Q: What does PBEsol give for Ti2TaSi3(100) surface in P2/m (11.2 Å thick film)?
A: The surface energy is 1.96 J/m2.

Q: What does r²SCAN give for the (11-20) surface of LiBa2AgP2 in P-6m2 (6.7 Å film)?
A: The surface energy is 0.81 J/m2.

Q: What does mBEEF give for ZnCo2Sc3(101) surface in P4/mmm (8.9 Å thick film) (remark: doubtful: it includes the strain energy of another functional's geometry)?
A: The surface energy is 1.95 J/m2.

Q: What does r²SCAN give for Ag4Au3(001) surface in C2/m (12.5 Å thick film)?
A: The surface energy is 0.90 J/m2.

Task: estimate the r²SCAN result for ZnMoNbTi(110) surface in P4mm (4.6 Å thick film).
Answer: surface energy 2.15 J/m2

Q: What does HSE06 give for the (11-20) surface of CaCuZnAl in R3m (4.2 Å film) (remark: doubtful: it includes the strain energy of another functional's geometry)?
A: The surface energy is 0.99 J/m2.

Q: What does EAM (force field) give for NiPdFe(100) surface in I4mm (6.5 Å thick film)?
A: The surface energy is 1.85 J/m2.

Q: What does HSE06 give for InScYN3(100) surface in P4/nmm (8.3 Å thick film) (remark: doubtful: it includes the strain energy of another functional's geometry)?
A: The surface energy is 2.26 J/m2.

Q: What does PBEsol give for Ni2Ir(001) surface in I4/mmm (10.3 Å thick film)?
A: The surface energy is 2.45 J/m2.

Task: estimate the N12 result for ordered AlP0.2Sb0.8(11-20) surface in R3m (4.3 Å thick film) (remark: doubtful: it includes the strain energy of another functional's geometry).
Answer: surface energy 0.44 J/m2

Q: What does r2SCAN+SOC give for Y5SiSe4(100) surface in I4/m (18.1 Å thick film) (remark: doubtful: it includes the strain energy of another functional's geometry)?
A: The surface energy is 0.99 J/m2.

Task: estimate the HSE06 result for ordered ZnS0.25Se0.5Te0.25(11-20) surface in R3m (10.0 Å thick film).
Answer: surface energy 0.27 J/m2

Task: estimate the HSE06 result for the (11-20) surface of Sc4InGeC2 in P-6m2 (4.9 Å film) (remark: doubtful: it includes the strain energy of another functional's geometry).
Answer: surface energy 1.58 J/m2

Q: What does PBEsol give for Y3Ge2(100) surface in P4/mbm (3.8 Å thick film)?
A: The surface energy is 1.51 J/m2.

Q: What does r²SCAN give for Ru2BaGe2(100) surface in Fddd (9.5 Å thick film)?
A: The surface energy is 1.39 J/m2.

Q: What does PBEsol give for PdYBC(100) surface in P4/nmm (9.3 Å thick film)?
A: The surface energy is 1.97 J/m2.

Task: estimate the optPBE-vdW result for Mo5Sc(100) surface in Cmmm (11.1 Å thick film) (remark: doubtful: it includes the strain energy of another functional's geometry).
Answer: surface energy 2.44 J/m2

Task: estimate the PBEsol result for InRu2Y3(101) surface in P4/mmm (9.8 Å thick film).
Answer: surface energy 1.69 J/m2

Q: What does HSE06 give for the (11-20) surface of Ga2Al2BAs5 in R3m (7.8 Å film)?
A: The surface energy is 0.60 J/m2.

Q: What does HSE06 give for CdBa(110) surface in Pm-3m (8.8 Å thick film) (remark: doubtful: it includes the strain energy of another functional's geometry)?
A: The surface energy is 0.43 J/m2.

Task: estimate the vdW-DF-C09 result for the (11-20) surface of CaPdCuZn in R3m (4.3 Å film) (remark: doubtful: it includes the strain energy of another functional's geometry).
Answer: surface energy 1.40 J/m2

Task: estimate the HSE12s result for the (010) surface of Au6Ag5Ge in C2/m (4.3 Å film) (remark: doubtful: it includes the strain energy of another functional's geometry).
Answer: surface energy 0.93 J/m2

Q: What does r²SCAN give for Ga2InZnBa(010) surface in Imm2 (11.3 Å thick film)?
A: The surface energy is 0.74 J/m2.

Task: estimate the LDA result for Ga4Mn5V(110) surface in P4/mmm (4.0 Å thick film) (remark: doubtful: it includes the strain energy of another functional's geometry).
Answer: surface energy 2.14 J/m2